Computed values

According to DFT-LDA, In₁₆Se₁₁S (Pm, No. 6) has an energy of mixing from In4Se3 and In4S3 in the Pnnm structure of 1.785 meV/atom.